compound; symmetry; case; method; remark; result
K₂HSeI; P2₁/m; -; r2SCAN; -; "crystal density 2.845 g/cm³; mean distance to the closest neighbouring atom 2.482 Å; a 6.978 Å; unit cell dimension b 5.092 Å; c-axis lattice parameter 9.439 Å; cell angle beta (conventional cell) 97.09 °"
NbMoN; P4/nmm; -; MS-B86bl; -; formation energy -0.71 eV per atom
W₃Cr; Cmmm; -; HISS; -; "D(E) averaged from about 0.2 eV below to about 0.2 eV above EF 0.311 states/eV per atom; Fermi-surface average of vF 7.346 10⁵ m/s"
RbLiO₂; P6₃/mmc; -; PBEsol; -; static relative permittivity 9.4
Ga₄PAs₂Sb; R3m; -; r2SCAN; -; cell volume per atom 23.6 Å³/atom
K₂NaTa₃O₉; P3̄m1; -; MACE-MPA-0 (machine-learned potential); -; "elastic constant C44 129.9 GPa; Poisson's ratio from the Hill-averaged bulk and shear moduli 0.247; longitudinal acoustic velocity (polycrystalline average) 6.937 km s⁻¹; transverse wave speed cT in a polycrystalline solid 4.023 km s⁻¹; elastic Debye temperature θD 566.1 K"
TaRuAs; F4̄3m; -; LDA; -; "elastic constant C44 85.53 GPa; Poisson's ratio from the Hill-averaged bulk and shear moduli 0.351; longitudinal acoustic velocity (polycrystalline average) 5.202 km s⁻¹; transverse wave speed cT in a polycrystalline solid 2.491 km s⁻¹; elastic Debye temperature θD 325.0 K"
Ni₂AgZn; P4/mmm; at 6 GPa; PET-OMat-S (machine-learned potential); without LO-TO splitting; highest Γ-point phonon frequency 253 cm⁻¹
AuZnGaSe₃; Cm; -; PET-MAD-S 1.6 (machine-learned potential); -; bulk modulus K 53 GPa
CaScSeS; R3m; -; HSE06; -; "elastic constant C13 48.58 GPa; elastic constant C33 130.3 GPa; elastic constant C44 63.23 GPa; Poisson's ratio from the Hill-averaged bulk and shear moduli 0.221; longitudinal acoustic velocity (polycrystalline average) 6.102 km s⁻¹; transverse wave speed cT in a polycrystalline solid 3.651 km s⁻¹"
MgCu2Se2; R-3m; -; HSE06; -; formation energy -0.70 eV per atom
Cs₄Ag₂PAs; P6̄m2; lattice parameters set to Cs₄Na₂PAs values; HSE06; -; calculated bandgap 0.18 eV